HSE06 hybrid DFT gives the Pt_{Si}–Fᵢ complex in Si (charge 0, spin 1/2, about Cs symmetry, nucleus: Pt with 4 Si at 2.25 to 2.35 Å, part of the defect and with the most spin) (remark: transition-metal guests' couplings missed their lab check; sensitive to the k-mesh; much of the isotropic part may be the PAW potential's error; the orbital term is left out, and may be large) a ¹⁹⁵Pt isotropic hyperfine constant of -434 MHz.